Simulation summary

Q: What does r2SCAN ΔSCF on r2SCAN+rVV10 geometries give for an F atom (bonded to Si; one of 4 alike) of gaseous silicon tetrafluoride (SiF4) (isolated molecule)?
A: The core-level F 1s binding energy (from the vacuum level, calibrated to one measured line) is 694.57 eV, the core-level F 1s binding-energy shift (relative to F bonded to H in gaseous HF) is 0.26 eV, the initial-state part of the F 1s shift (relative to F bonded to H in gaseous HF) is 1.17 eV and the final-state (screening) part of the F 1s shift (relative to F bonded to H in gaseous HF) is -0.91 eV.

Q: What does r2SCAN on HSE06 geometries give for the Al–Cu complex (Al_Si–Cu_i) in alpha-quartz silica (P3221, No. 154) (charge +1, spin 1/2, about C1 symmetry, nucleus: O with 2 Si at 1.68 Å and 1 Cu at 1.92 Å, 1.92 Å from the atom with the most spin)?
A: The quadrupole coupling eQVzz/h of ¹⁷O is 5.12 MHz and the net spin on the atom (in its Voronoi cell) is 0.043 electrons.

Q: What does HSE06 + transition-state theory with r2SCAN prefactors give for an O vacancy in amorphous Ga-Zn oxide (Ga:Zn = 1:1) (162-atom sample no. 6) (remark: a learned potential made the glass; not checked against measurements)?
A: The activation energy of the defect's diffusivity (charge +2, 100 to 400 °C) is 1.57 eV and the log10 of the diffusivity's Arrhenius prefactor in cm²/s (charge +2, 100 to 400 °C) is -2.5.

Task: estimate the BEEF-vdW on rescaled rev-vdW-DF2 geometries result for Zn substituting for one Si atom at a depth of 5.1 Å in Si-terminated PtSi(011) (b < a < c setting) (remark: the same calculation in rev-vdW-DF2 missed its lab check on pure metals).
Answer: substitution energy (Zn taken from solid Zn, Si returned to solid Si) -0.14 eV

Q: What does r2SCAN+rVV10 give for NF3/hydroxylated α-Al2O3(0001), bridging OH density 15.3 nm⁻² (undissociated, 0.73 molecules/nm²)?
A: The net Bader charge on the adsorbate is -0.01 e and the vacuum level shift on adsorption is 0.06 eV.

Task: estimate the B2GP-PLYP-D3(BJ)//ωB97X-D3(BJ) result for gaseous ZnH(OtBu) (name: (tert-butoxo)hydridozinc) (remark: not checked against measurements).
Answer: vertical ionization energy 9.44 eV and adiabatic ionization energy 9.00 eV

Task: estimate the r2SCAN+rVV10//rev-vdW-DF2 result for OH adsorbed on Mo(321) (surface cell area 1.11 nm²).
Answer: mean formation energy per adsorbate (12.6 per nm², against H2O(g) and H2(g)) -1.52 eV and mean formation energy per adsorbate (14.4 per nm², against H2O(g) and H2(g)) -1.47 eV

Q: What does RPBE//rev-vdW-DF2 give for CH3C(C)CHC(CH3)CHO adsorbed on Ru(0001) (remark: the same calculation in rev-vdW-DF2 missed its lab check)?
A: The formation energy (against CH4(g), H2O(g) and H2(g)) is 8.07 eV.

Q: What does r2SCAN+rVV10 give for monoclinic HfO2, space group P21/c, doped with aluminum (6.25% of cation sites) and containing 1.56% compensating oxygen vacancies (polar-phase (001) in-plane lattice, ε_∥ = +2%, this phase in its lowest-energy epitaxial orientation, single quasirandom Hf30Al2O63 supercell) (remark: not checked against measurements)?
A: The mean static permittivity (at fixed strain) is 17.1, the static permittivity normal to the film (at fixed strain, with its long axis in the film's plane and its twofold axis in the film's plane) is 19.2, the mean optical permittivity is 4.46, the lowest principal static permittivity (at fixed strain) is 14.5, the middle principal static permittivity (at fixed strain) is 17.3 and the highest principal static permittivity (at fixed strain) is 19.5.

Q: What does ωB97M-V/C-PCM//B3LYP-D4 give for the cleavage of the Zr–O bond by aqueous F⁻ in the Zr(OH)3-OZr(OH)3 cluster model of ZrO2 (3 extra explicit H2O, [etchant] = 1 M, incoming ligand coordinates to the metal first) (remark: this method missed its lab check; the metal has fewer neighbors than in many solids, so may react far more easily than its film; the metal may hold too few waters; ωB97M-V's barriers on metals are below measured ones; forms with a further bridge, which can be much lower, were left out)?
A: The Gibbs energy barrier at 25 °C (largest rise from the reactants or any minimum reached first, even off the path) is 62.2 kJ/mol and the log10 of the Eyring rate per bond in s⁻¹ (25 °C, 1 mol/L of etchant) is 1.9.

Task: estimate the DFT (PBEsol) result for polar o-Hf0.5Zr0.5O2 with 3.12% of the cations replaced by Ba and 1.56% of the O sites left vacant as compensation ((111) layer biaxially strained by 0%, one Zr16Hf15BaO63 quasirandom cell, no configurational averaging) (remark: not checked against measurements).
Answer: mean static permittivity (at fixed strain) 24.6, static permittivity normal to the film (at fixed strain) 24.7, mean optical permittivity 5.31, static permittivity along the long axis a (at fixed strain) 21.8, static permittivity along b (at fixed strain) 26.3 and static permittivity along the polar axis c (at fixed strain) 25.7

Task: estimate the r2SCAN on HSE06 geometries result for the Fe–vacancy complex (FeGa–VN) in wurtzite gallium nitride (charge +3, spin 5/2, about C3v symmetry, nucleus: N with 1 Fe at 1.90 Å and 3 Ga at 1.94 to 2.00 Å, 1.9 Å from the atom with the most spin, mean of 3 alike).
Answer: quadrupole coupling eQVzz/h of ¹⁴N -0.82 MHz and net spin on the atom (in its Voronoi cell) 0.217 electrons

Task: estimate the PBE0-D3(BJ)/SMD//B3LYP-D4 result for the rupture of the Si–N linkage upon HF2⁻ attack on Si(NH2)3–NHSiF3 (a molecular model of silicon nitride) in aqueous media (associative attack at 1 molar etchant, with 3 more water molecules included explicitly) (remark: this method missed its lab check).
Answer: Gibbs energy of the reactant complex relative to the separated reactants (25 °C) 17.7 kJ/mol, Gibbs energy of the first transition state relative to the separated reactants (Si-F forms, 25 °C) 47.1 kJ/mol, Gibbs energy of the first intermediate relative to the separated reactants (adduct, 25 °C) -26.7 kJ/mol, Gibbs energy of the second transition state relative to the separated reactants (2 H transfers, 25 °C) 37.9 kJ/mol, Gibbs energy of the second intermediate relative to the separated reactants (adduct, 25 °C) 42.8 kJ/mol and Gibbs energy of the product complex relative to the separated reactants (25 °C) -4.2 kJ/mol

Task: estimate the r2SCAN+rVV10 result for the reaction 1/2 Cl2(g) → Cl(surface) on platinum (111) surface, bare before adsorption, with 3.7 × 10¹⁴ Cl atoms/cm² adsorbed (0.80 nm² surface cell) (remark: this method missed its lab check; r2SCAN+rVV10's magnetism here may be an artefact).
Answer: mean reaction energy (from zero up to this coverage) -1.61 eV and mean reaction energy (from 1.2 per nm² up to this coverage) -1.57 eV

Q: What does LAK ΔSCF on r2SCAN geometries give for an O atom (bonded to 4 Hf at 2.12 to 2.33 Å; 2.5 Å from the defect's centre; 4.3 Å into the monoclinic HfO2(010) from the electrode's outer plane) at an O vacancy (2.0 Å into the monoclinic HfO2(010) from the electrode's outer plane) in a stack of TiN(001)/monoclinic HfO2(010)/TiN(001) capacitor with excess oxygen (3.7 atoms/nm²) (remark: atoms' shifts narrowly missed their lab check; one small model of the interface; a lower structure may be missing; the shift's zero is unsure by a few tenths of an eV)?
A: The core-level O 1s binding-energy shift (relative to the mean line 3 to 5.5 Å from the metal in the monoclinic HfO2(010) without the defect) is 0.12 eV.

Q: What does r2SCAN+rVV10//rev-vdW-DF2 give for CH2C(O)CHC(CH2)O adsorbed on Ni/Si-terminated NiSi(010) (axes b < a < c) (remark: the same calculation in rev-vdW-DF2 missed its lab check)?
A: The formation energy (against CH4(g), H2O(g) and H2(g)) is 3.76 eV.

Task: estimate the DFT (PBEsol) result for a supported Ag_6 cluster on the θ-TaN(0001) surface with a complete NH layer in the next N positions (minimum-energy piled-up or vertical arrangement) (remark: an idealized termination).
Answer: shortest Ag-Ag distance within the cluster 2.63 Å, shortest distance to a surface H atom 2.23 Å, net Bader charge on the cluster -0.04 e, net Hirshfeld spin moment on the cluster 0.0 μB and adhesion energy against the free cluster frozen in this shape (positive if bound) 0.94 eV

Task: estimate the RPBE//rev-vdW-DF2 result for scission of surface-bound CH2CC into surface-bound CH2 and C2 on Cu(111) (remark: not checked against measurements).
Answer: reaction energy (each species adsorbed separately) 1.53 eV

Task: estimate the ωB97M-V//ωB97X-D3(BJ) result for the gas-phase activation of NH3 by Rh(acac) to give the oxidative addition product RhH(acac)(NH2) (acac: acetylacetonate) (remark: this method missed its lab check on activation energies; a ground state's spin is unsure).
Answer: activation enthalpy at 298 K (from separated reactants, singlet path) 3.0 kJ/mol

Task: estimate the r2SCAN+rVV10 result for the reaction [C6H4N3]H* + HfCp(NMe2)3 → [C6H4N3]Hf(C5H5)(NMe2)2* + HNMe2 (HfCp(NMe2)3 = (cyclopentadienyl)tris(dimethylamido)hafnium) at a full inhibitor layer of benzotriazole (bound by benzotriazole → C6H5N3*; 2.0 per nm²) on clean (110) surface of tungsten (1.48 nm² supercell) (remark: not checked against measurements; a spectator ligand has slipped on or left its metal; from a constrained structure, not a true saddle).
Answer: transition-state energy (relative to the separated reactants) -0.12 eV and activation barrier (from the adsorbed state) 1.13 eV

Q: What does LAK + Boltzmann transport with a constant mean free path give for D019 YAl3 (r2SCAN-relaxed structure) (remark: the same calculation in r2SCAN missed its lab check; so anisotropic that a polycrystal's value can lie far from the mean)?
A: The apparent carrier density from the size of the mean Hall coefficient at 295 K is 3.28 ×10²² cm⁻³ and the Hall mobility at 295 K per nm of mean free path is 1.07 cm²/(V s).

Task: estimate the r2SCAN with HSE06 band edges result for the Fe interstitial (Fe_i) in monoclinic gallium oxide (remark: a lower state may be missing; a charge may not be stable; the carriers may be the host's own; a further charge may be stable).
Answer: highest stable charge 5 e

Q: What does rev-vdW-DF2//r2SCAN+rVV10 give for the reaction Hf(CH3)3* + F* + Al(CH3)3(g) → Hf(CH3)4* + AlF(CH3)2(g) at a top Hf atom (originally bonded to 6 F) on HfF4 (100) (1.52 nm² surface cell) (remark: not checked against measurements)?
A: The reaction energy of the ligand's uptake is 0.84 eV.

Task: estimate the B2GP-PLYP-D3(BJ)//ωB97X-D3(BJ) result for gaseous RhCl2(OH) (name: dichloro(hydroxo)rhodium) (remark: not checked against measurements; a ground state's spin is unsure; spin-contaminated).
Answer: vertical ionization energy 9.74 eV and vertical electron affinity 2.32 eV